DFT results

formula, space group, functional, total DOS at the Fermi energy calculated with SOC [per eV per atom]
Ca3BiO6, #148, r2SCAN meta-GGA, 0.67
1T-CrTe2, -, r²SCAN+rVV10, 0.44